Within HSE, CdSnCl4 (P2/m) is found to have a calculated E_g of 3.7 eV.